## rhombohedral Y2SiI2(0001) surface [R-3m, no. 166]
r2SCAN+D4 results
E_surf: 0.08 J/m²

## orthorhombic TiTa6Mo5(0 1 0) surface [Cmmm, no. 65]
r2SCAN+rVV10 results
E_surf: 3.03 J/m²

## orthorhombic Ca2Pd2Bi(1 3 0) surface [Fdd2, no. 43]
r2SCAN results
E_surf: 0.69 J/m²

## tetragonal YIr2Si2(1 0 4) surface [I4/mmm, no. 139]
r2SCAN results
E_surf: 1.91 J/m²

## B2 IrAl(2 1 1) surface [Pm-3m, no. 221]
r2SCAN results
E_surf: 2.34 J/m²

## TiS [P63/mmc], (10-12) surface
PBEsol results
E_surf: 1.42 J/m²

## orthorhombic Nb4Cr2Si5(0 0 1) surface [Ibam, no. 72], non-spin-polarized
PBEsol results
E_surf: 2.33 J/m²

## monoclinic Cu2ZnGeTeS3(2 0 -1) surface [Cm, no. 8]
r2SCAN+rVV10 results
remark: may be polar
E_surf: 0.61 J/m²

## trigonal MnCo3Ge2(0001) surface [P-3m1, no. 164]
r2SCAN results
E_surf: 1.21 J/m²

## rhombohedral Mg3WO6(01-12) surface [R-3, no. 148]
r2SCAN+U results
E_surf: 1.18 J/m²

## Cu2SnBr6 [R-3], (01-12) surface
r2SCAN results
E_surf: 0.09 J/m²

## chalcopyrite CuInS2 [I-42d], (110) surface
r2SCAN+rVV10 results
E_surf: 0.66 J/m²